La2MgCoSn (space group P4/mmm) / r2SCAN meta-GGA / quadrupole coupling size (Mg) 19.9 MHz / highest NQR line (Mg) 5.97 MHz / field gradient Vzz (Co) -13.1 ×10²¹ V/m² / field gradient's asymmetry (Co) 0.00 / quadrupole coupling size (Co) 133 MHz / highest NQR line (Co) 28.5 MHz
tetragonal Cs$_2$AuHCl$_6$ (space group #139) / r2SCAN with spin–orbit coupling / valence spin splitting 0.00 meV / valence spin splitting coefficient α 0.00 eV Å / conduction spin splitting 0.00 meV / conduction spin splitting coefficient α 0.00 eV Å
monoclinic Ti$_6$Pt$_5$Ga (space group #12) / r2SCAN meta-GGA / elastic constant (C11) 339 GPa / elastic constant (C12) 105 GPa / elastic constant (C13) 126 GPa / elastic constant (C22) 340 GPa / elastic constant (C23) 127 GPa / elastic constant (C33) 335 GPa
Sr2GaBi4 (space group I4/mmm) / r2SCAN+rVV10 / unscreened plasma energy of free electrons 6.09 eV / least unscreened plasma energy over polarisations 2.49 eV / lowest plasmon 11.52 eV / plasmonic quality −ε1/ε2 at 633 nm 0.97 / sunlight absorbed by an opaque piece 27 % / daylight through a 10 nm film 32 %
monoclinic Mg$_3$IrIn (space group #11) / r2SCAN meta-GGA / states at Fermi level with spin-orbit coupling 0.39 per eV per atom
monoclinic RbAgFe$_2$Cl$_8$ (space group #12) / r2SCAN+U+rVV10 / distance to the next valence band of its spin 0.02 eV
tetragonal Ca$_4$Bi$_2$S (space group #139) / r2SCAN+rVV10 / electron density of states mass 0.44 m_e / effective density of conduction states at 300 K 7.4e+18 per cm³ / distance to the next conduction band 0.03 eV / hole mass 0.34 m_e / hole density of states mass 0.43 m_e / effective density of valence states at 300 K 7e+18 per cm³
orthorhombic LaSc$_2$Zn (space group #71) / r2SCAN meta-GGA / nearest neighbours (Sc–Zn) 2.86 Å / nearest neighbours (La–Zn) 3.22 Å
triclinic CH$_2$N$_4$ (space group #1) / r2SCAN+rVV10 / bulk modulus 19 GPa
SrCaMn2O6 (space group Cmmm) / r2SCAN+U / electrons per atom (filled shells, Mn 3d) 4.8 / band centre from the valence band top (filled shells, Mn 3d) -4.33 eV / electrons per atom (filled shells, O 2p) 5.1 / band centre from the valence band top (filled shells, O 2p) -2.56 eV
monoclinic Bi$_2$FeGaO$_6$ (space group #14) / r2SCAN+U shifted to the HSE06 gap / refractive index at 589 nm (nearly perpendicular to the ac plane) 2.59 / refractive index at 589 nm (nearly perpendicular to the ab plane) 2.61 / refractive index at 589 nm (at 6° from a) 2.63
triclinic Cu$_2$Co$_3$O$_8$ (space group #2) / r2SCAN+U / density 6.12 g/cm³
rhombohedral ordered CaGa$_{0.5}$Al$_{1.5}$ (space group #166) / r2SCAN meta-GGA / width of hyperbolic range 0.00 eV / mean interband ε2 from 800 to 2500 nm 33
rhombohedral Sc$_4$Ni$_2$Rh (space group #166) / r2SCAN meta-GGA / field gradient Vzz (Ni) -0.83 ×10²¹ V/m² / field gradient's asymmetry (Ni) 0.00 / quadrupole coupling size (Ni) 3.24 MHz / highest NQR line (Ni) 1.62 MHz / field gradient Vzz (Rh) 0.01 ×10²¹ V/m²
monoclinic NiCoSe$_4$ (space group #12) / r2SCAN+rVV10 / volume 17.9 Å³ per atom
monoclinic Ba$_8$RhIn$_2$ (space group #12) / r2SCAN meta-GGA / magnetic moment 0.21 μB per atom